Simulation summary

Sc₃InN(100) deposited on TaIr₃(100) was studied in r2SCAN+rVV10, where its W_sep equals 4.74 J m-2, its minimum interfacial distance equals 2.22 angstrom and its work function difference (Sc₃InN minus TaIr₃) equals -1.69 eV.
Within r2SCAN+rVV10, LaCu₂(0001) deposited on trigonal La₂O₃(01-11) is found to have a minimum interfacial distance of 1.96 angstrom and an interface dipole of 1.54 eV.